Simulation summary

rev-vdW-DF2 predicts that the reaction Co(acac)2* → Co(acac)* + acac* on Si-terminated CoSi2(111) (acac: acetylacetonate) (remark: DFT didn't follow the whole path) has a Co-O separation at the saddle point for the dissociating bond of 2.22 Å, a magnitude of the imaginary frequency at the transition state in the rigid-slab approximation of 122 cm^-1, a net adsorbate charge at the transition state from Bader analysis of -2.15 e and a zero-point energy correction to the forward activation energy of -0.06 eV.
optB88-vdW//rev-vdW-DF2 gives the reaction RhH(PF3)3* → RhH(PF3)2* + PF3* on Rh(111) (remark: the same calculation in rev-vdW-DF2 missed its lab check; no saddle was found on the path) an E_max(proposed path) − E(adsorbed reactant) of 0.04 eV.